| compound | symmetry | system | theory | remark | result |
|---|---|---|---|---|---|
| RhBiI6 | C2 | -2.25% uniaxial strain parallel to [100] | HSE06+D3(BJ) | - | volume 35.5 Å³ per atom |
| CdHg4STe4 | Imm2 | - | LDA | without LO-TO splitting | highest zone-center phonon frequency 239 cm⁻¹ |
| Al2CoFe | Fm-3m | P = 5 GPa | r²SCAN | - | density of states within about 0.2 eV of the Fermi level 0.666 states/eV per atom; mean Fermi velocity 3.675 10⁵ m/s; shear modulus (Hill average) 151.7 GPa; Young's modulus (Hill average) 369.8 GPa; elastic constant C11 388.0 GPa; elastic constant C12 135.2 GPa |
| Co3RuZr2 | R-3m | - | PBEsol | - | elastic constant C33 354.2 GPa; elastic constant C44 86.48 GPa; Poisson's ratio (Hill average) 0.316; longitudinal speed of sound in a polycrystal 6.046 km/s; transverse speed of sound in a polycrystal 3.133 km/s; elastic Debye temperature 434.5 K |
| Cd4MgZnSe5Te | Cm | -2% biaxial strain in the (001) plane | r²SCAN | - | lowest optical phonon at the zone centre (negative if imaginary) 31.64 cm⁻¹ |
| GaAgGeO4 | I-4 | - | mTASK | doubtful | hole mass (harmonic mean over directions) 3.556 m_e |
| ZnTiZrN | P2/m | - | r²SCAN | - | volume 14.7 Å³ per atom |
| LuCs3BrCl5 | P1 | - | HISS | - | calculated smallest direct gap 6.583 eV |